Computed values

| crystal | space group | system | functional | remark | result |
|---|---|---|---|---|---|
| Ba-Sc-Au compound BaScAu | P4/nmm | - | HSE12s | - | density of electronic states g(E) within roughly 0.4 eV on either side of the Fermi level 1.159 states/eV per atom |
| nickel gallium fluoride (NiGaF6) | R-3 | - | PBEsol | - | density of electronic states g(E) within roughly 0.4 eV on either side of the Fermi level 0.360 states/eV per atom; degree of spin polarisation around E_F 76.70 %; maximum atom-resolved spin moment 0.803 μB |
| A15 triniobium germanide | Pm-3n | iron-for-niobium substitution, substituted fraction x = 1/24 | PBEsol | - | density of electronic states g(E) within roughly 0.4 eV on either side of the Fermi level 1.001 states/eV per atom |
| cobalt indium selenide (Co4InSe8) | F-43m | - | r²SCAN | - | density of electronic states g(E) within roughly 0.4 eV on either side of the Fermi level 0.547 states/eV per atom |
| niobium vanadium nitride (Nb3VN5) | Cm | - | PBEsol | - | density of electronic states g(E) within roughly 0.4 eV on either side of the Fermi level 0.358 states/eV per atom; mixing energy relative to Nb4N5 and V4N5 in the I4/m structure 21.94 meV/atom |
| silver(II) trifluoromethanesulfonate (AgC2S2O6F6) | P-1 | - | LDA | - | density of electronic states g(E) within roughly 0.4 eV on either side of the Fermi level 0.142 states/eV per atom |
| zinc aluminum sulfide (ZnAl5S8) | F-43m | chlorine-for-sulfur substitution (next to 3 Al and 1 Zn), substituted fraction x = 1/32 | PBEsol | doubtful | density of electronic states g(E) within roughly 0.4 eV on either side of the Fermi level 0.157 states/eV per atom |
| Zr-Ag-Zn compound ZrAgZn2 | P4/mmm | - | r²SCAN | - | density of electronic states g(E) within roughly 0.4 eV on either side of the Fermi level 0.523 states/eV per atom |
| magnesium lanthanum zinc silicide (MgLa2Zn4Si3) | P-4m2 | nickel-for-zinc substitution (site 3 of 3), x_Ni = 6.25% | r²SCAN | - | density of electronic states g(E) within roughly 0.4 eV on either side of the Fermi level 0.255 states/eV per atom |
| titanium gallium phosphide (Ti6Ga2P) | P-62m | indium-for-gallium substitution, substituted fraction x = 1/6 | r2SCAN+SOC | - | density of electronic states g(E) within roughly 0.4 eV on either side of the Fermi level 0.876 states/eV per atom |
| Ti-Nb-Ru compound Ti3Nb2Ru5 | P-1 | - | r2SCAN+SOC | - | density of electronic states g(E) within roughly 0.4 eV on either side of the Fermi level 0.689 states/eV per atom |
| Ca-Mg-Cu-Sn compound Ca2MgCu3Sn4 | C222 | nickel-for-copper substitution (8-fold site), substituted fraction x = 1/9 | AM05 | - | density of electronic states g(E) within roughly 0.4 eV on either side of the Fermi level 0.379 states/eV per atom |